At the DFT (r2SCAN) level, Fe4Zn3 (space group I4/mmm) shows a largest spin moment within a sphere of 2.77 μB.

According to r2SCAN+U, Nb$_6$Mn$_3$O$_{11}$ (space group P$\bar{3}$m1) has a largest spin moment within a sphere of 4.21 μB.

At the DFT (r2SCAN) level, CrRh4Pt (space group Pmmm) shows a largest spin moment within a sphere of 2.64 μB.

At the DFT (r2SCAN) level, CoSF (space group P2/m) shows a largest spin moment within a sphere of 2.52 μB.

At the r2SCAN+rVV10 level, OsKCl$_6$ (space group R$\bar{3}$) shows a largest spin moment within a sphere of 1.59 μB.

According to r2SCAN+U+rVV10, RbCuFe2Br8 (space group C2/m) has a largest spin moment within a sphere of 3.84 μB.

At the DFT (r2SCAN) level, TcLiF$_5$ (space group C2/c) shows a largest spin moment within a sphere of 1.67 μB, a mean spin splitting in the top 1 eV of filled states of 0.024 eV, a mean spin splitting in the bottom 1 eV of empty states of 0.012 eV and a best other order less best altermagnet of 0.0 meV per magnetic atom.

According to r2SCAN+U, CoZnF$_6$ (space group P$\bar{3}$1c) has a largest spin moment within a sphere of 0.92 μB and a best other order less best altermagnet of -0.4 meV per magnetic atom.